DFT results

HSE06 hybrid DFT run on Ba₂Nb₂O₇ (C2/m, no. 12) finished: ΔHf = -2.96 eV atom⁻¹